Calculated properties

## Ni2Al3 thermal ALD with alternating Ni(PF3)4 and Al(CH3)3 pulses, Ni(PF3)4 first, on Al-terminated Ni2Al3(10-11), doses: 10 Pa for 2 s then 100 Pa for 10 s, with 5 s purges
a mean-field microkinetic model on r²SCAN+rVV10//rev-vdW-DF2 (worse than guessing on published processes) results
remark: this model missed its lab check; saturation is unsure, as dense layers rebuild the surface; no growth of Ni2Al3; that may be false, as this functional puts deposition too far uphill
net Al GPC at 100 °C: 0.00 atoms/nm²
net Ni GPC at 100 °C: 0.00 atoms/nm²

## thermal ALD of CuAl2 on Al/Cu-terminated θ-CuAl2(101) from Cu(P(CH3)3)Cp, then Al(CH3)3, then H2, doses: 10 Pa for 2 s then 100 Pa for 10 s then 100 Pa for 10 s, with 5 s purges
a mean-field microkinetic model on rev-vdW-DF2 (worse than guessing on published processes) results
remark: this model missed its lab check; the precursor already loosens a ligand as it lands; the model has no sink for the precursor's carbon, so any that stays limits growth; saturation is unsure, as dense layers rebuild the surface; self-limited growth, off the film's composition, with solid C favoured
net Al GPC at 100 °C: 0.00 atoms/nm²
net Cu GPC at 100 °C: 0.65 atoms/nm²